DFT results

Formula & Symmetry & System & expt. & Functional & Result \\
\hline
Nb2B & I4/mcm & - & - & r²SCAN & D$_{calc}$ 7.92 g/cm^3; E$_{compound}$ − E$_{competing}$ phases 91 meV atom⁻¹; cohesive energy per atom 6.83 eV/atom; DOS at the Fermi level 0.55 per eV per atom \\
ordered Mg$_{0.25}$Cd$_{0.25}$Zn$_{0.5}$O & Pmn2$_{1}$, orthorhombic & - & - & r²SCAN & D$_{calc}$ 5.38 g/cm^3; E$_{compound}$ − E$_{competing}$ phases 51 meV atom⁻¹; cohesive energy per atom 3.96 eV/atom \\
CdGa$_{4}$As$_{4}$S & Cm, monoclinic & - & - & r²SCAN & D$_{calc}$ 5.16 g/cm^3; E$_{compound}$ − E$_{competing}$ phases 23 meV atom⁻¹; cohesive energy per atom 3.18 eV/atom \\
clinoenstatite (magnesium metasilicate) & P2$_{1}$/c, monoclinic & - & density 3.2 g/cm³ (clinoenstatite) & r²SCAN & D$_{calc}$ 3.21 g/cm^3; E$_{compound}$ − E$_{competing}$ phases -7 meV atom⁻¹; cohesive energy per atom 6.05 eV/atom \\
Bi$_{2}$OS$_{2}$ & P4/nmm, tetragonal & - & - & r²SCAN+rVV10 & D$_{calc}$ 7.63 g/cm^3; E$_{compound}$ − E$_{competing}$ phases -5 meV atom⁻¹; cohesive energy per atom 3.61 eV/atom \\
Na$_{2}$ZnGeSe$_{4}$ & I$\bar{4}$, tetragonal & - & - & r²SCAN & D$_{calc}$ 3.94 g/cm^3; E$_{compound}$ − E$_{competing}$ phases 15 meV atom⁻¹; cohesive energy per atom 3.08 eV/atom \\
cubic Laves phase YRh$_{2}$ & - & - & - & r²SCAN & D$_{calc}$ 9.29 g/cm^3; E$_{compound}$ − E$_{competing}$ phases -84 meV atom⁻¹; cohesive energy per atom 5.77 eV/atom; DOS at the Fermi level 0.48 per eV per atom \\
Sc2Fe3Al & P63/mmc & - & - & r²SCAN & D$_{calc}$ 5.16 g/cm^3; E$_{compound}$ − E$_{competing}$ phases 9 meV atom⁻¹; cohesive energy per atom 4.53 eV/atom; DOS at the Fermi level 0.67 per eV per atom \\
Na2HgS2 & Pbca & - & - & r²SCAN+rVV10 & D$_{calc}$ 4.30 g/cm^3; E$_{compound}$ − E$_{competing}$ phases -37 meV atom⁻¹; cohesive energy per atom 2.75 eV/atom \\
SrLaGa$_{3}$ & Cmcm, orthorhombic & no spin & - & r²SCAN+rVV10 & D$_{calc}$ 5.51 g/cm^3; cohesive energy per atom 3.67 eV/atom; DOS at the Fermi level 0.667 per eV per atom \\
Th3Pt & Cmcm & - & - & r²SCAN & D$_{calc}$ 12.80 g/cm^3; E$_{compound}$ − E$_{competing}$ phases 9 meV atom⁻¹; cohesive energy per atom 6.51 eV/atom; DOS at the Fermi level 1.05 per eV per atom \\
MgTi$_{2}$O$_{2}$(PO$_{4}$)$_{2}$ & P2$_{1}$/c, monoclinic & - & - & r²SCAN+U & D$_{calc}$ 3.27 g/cm^3; E$_{compound}$ − E$_{competing}$ phases -9 meV atom⁻¹ \\
pyrochlore iridate Y$_{2}$Ir$_{2}$O$_{7}$ & - & - & - & r²SCAN & D$_{calc}$ 8.52 g/cm^3; E$_{compound}$ − E$_{competing}$ phases -26 meV atom⁻¹; cohesive energy per atom 6.14 eV/atom; DOS at the Fermi level 0.24 per eV per atom \\
SmTaN2 & P63/mmc & - & - & r²SCAN & D$_{calc}$ 11.82 g/cm^3; E$_{compound}$ − E$_{competing}$ phases 76 meV atom⁻¹; DOS at the Fermi level 0.06 per eV per atom \\
B3 beryllium telluride & - & - & density 5.09 g/cm³ (zincblende, calculated (X-ray) density), cohesive energy 661 kJ/mol, or 3.43 eV per atom (heats of formation) & r²SCAN+rVV10 & D$_{calc}$ 5.03 g/cm^3; E$_{compound}$ − E$_{competing}$ phases -460 meV atom⁻¹; cohesive energy per atom 3.64 eV/atom \\
InGa2As3 & Cc & - & - & r²SCAN+rVV10 & D$_{calc}$ 5.47 g/cm^3; E$_{compound}$ − E$_{competing}$ phases 11 meV atom⁻¹; cohesive energy per atom 3.38 eV/atom \\
Sr$_{3}$SbBO$_{3}$ & P6$_{3}$/mmc, hexagonal & - & - & r²SCAN & D$_{calc}$ 4.35 g/cm^3; E$_{compound}$ − E$_{competing}$ phases -56 meV atom⁻¹; cohesive energy per atom 5.42 eV/atom \\
ZnHfO$_{3}$ & R$\bar{3}$c, rhombohedral & - & - & r²SCAN & D$_{calc}$ 8.21 g/cm^3; E$_{compound}$ − E$_{competing}$ phases 79 meV atom⁻¹; cohesive energy per atom 6.13 eV/atom \\
GaAlSb2 & R3m & - & - & r²SCAN+rVV10 & D$_{calc}$ 4.90 g/cm^3; E$_{compound}$ − E$_{competing}$ phases 3 meV atom⁻¹; cohesive energy per atom 3.31 eV/atom \\
Ta$_{3}$AlC & Cmcm, orthorhombic & - & - & PBEsol & D$_{calc}$ 13.24 g/cm^3; E$_{compound}$ − E$_{competing}$ phases 25 meV atom⁻¹; DOS at the Fermi level 0.38 per eV per atom \\
Mg4Hg3Ga & P4/mmm & - & - & r²SCAN+rVV10 & D$_{calc}$ 8.05 g/cm^3; E$_{compound}$ − E$_{competing}$ phases 18 meV atom⁻¹; cohesive energy per atom 1.77 eV/atom; DOS at the Fermi level 0.30 per eV per atom \\
Mg$_{4}$Ag$_{5}$In & P4/mmm, tetragonal & - & - & r²SCAN & D$_{calc}$ 6.77 g/cm^3; E$_{compound}$ − E$_{competing}$ phases 18 meV atom⁻¹; cohesive energy per atom 2.54 eV/atom; DOS at the Fermi level 0.27 per eV per atom \\
In$_{3}$Sn$_{10}$Bi$_{3}$ & P$\bar{6}$2m, hexagonal & - & - & r²SCAN+rVV10 & D$_{calc}$ 7.78 g/cm^3; E$_{compound}$ − E$_{competing}$ phases 193 meV atom⁻¹; cohesive energy per atom 2.96 eV/atom; DOS at the Fermi level 0.46 per eV per atom \\
Zr$_{3}$In & P6$_{3}$/mmc, hexagonal & - & - & r²SCAN & D$_{calc}$ 7.18 g/cm^3; E$_{compound}$ − E$_{competing}$ phases 24 meV atom⁻¹; cohesive energy per atom 5.14 eV/atom; DOS at the Fermi level 0.66 per eV per atom \\